DFT results

At the PBEsol, harmonic level, BeZr2GeTe (space group P-6m2, #187) (element: Ge) shows a one-dimensional root mean square displacement of germanium atoms at 298 K (PBEsol) of 0.063 Å.